We ran r²SCAN with spin–orbit coupling on La₂NiN₃ (space group Immm, #71) and found that its magnetocrystalline anisotropy constant is 0.092 MJ/m³, its magnetocrystalline anisotropy energy is 0.051 meV per magnetic atom and its magnetization due to electron spin is 0.13 T.
When C6H10Cl6O2 (space group P21/c) is calculated with r²SCAN+rVV10, the electron effective mass m* is 5.50 mₑ.
When PtAu2Zn (space group P4/mmm) is calculated with DFT (r2SCAN), the volume-normalised absorption cross-section of a small spherical particle in water over 400–700 nm is 16 μm²/μm³ and the volume-normalised absorption cross-section of a small spherical particle in water over 700–1350 nm is 4.3 μm²/μm³.
We ran r²SCAN+rVV10 on AgCuF₅ (space group Cmcm, #63) and found that its Ag local moment is -0.44 Bohr magnetons and its Cu local moment is 1.13 Bohr magnetons.
When K₂MnBr₂Cl₂ (space group Immm, #71) is calculated with r²SCAN+U+rVV10, the density of states effective mass for electrons is 0.94 mₑ, the NC (300 K) is 2.3e+19 cm^-3, the gap to the next-higher conduction band in the same spin channel is 0.37 eV, the effective hole mass is 1.6 mₑ, the density of states effective mass of holes is 3.9 mₑ and the effective density of states for holes at T = 300 K is 2e+20 cm^-3.
We ran r²SCAN+rVV10 on CdZnSe2 (space group I-42d) and found that its shear modulus G is 20.9 GPa, its Young modulus is 56.2 GPa, its Poisson ratio (ν) is 0.35, its crystallographic density Dx is 5.53 g/cm^3, its K is 60.6 GPa and its universal anisotropy index A^U is 1.0.
We ran DFT (r2SCAN) on LaMg₁₀Ag₂ (space group Fmmm, #69) and found that its CIELAB lightness L* is 88, its colour parameter a* is 3, its CIE b* is 3 and its metric chroma C*ab is 4.
We ran DFT (r2SCAN) on Y₃IrAl₃Ge₂ (space group P-62m, #189) and found that its optical dielectric constant (real part, 633 nm) is 13 and its ε2 at 633 nm is 21.
When Sr₂Zn₄GaAl₃ (space group P-4m2, #115) is calculated with DFT (r2SCAN), the hyperbolic window width is 0.00 eV and the average interband contribution to Im(ε) in the 800–2500 nm range is 20.
When PdTi₂Se₆ (space group C2/m, #12) is calculated with r²SCAN+rVV10, the average interband contribution to Im(ε) in the 800–2500 nm range is 12.
When NaEuVO₄ (space group Cmcm, #63) is calculated with DFT (r2SCAN), the shortest V–O bond length is 1.71 Å, the shortest Na–O bond length is 2.35 Å and the shortest Eu–O bond length is 2.41 Å.
When Gd₃OsO₇ (space group Amm2, #38) is calculated with DFT (r2SCAN), the average partial charge on gadolinium by Bader partitioning is 2.17 e, the average partial charge on osmium by Bader partitioning is 2.36 e and the average partial charge on oxygen by Bader partitioning is -1.27 e.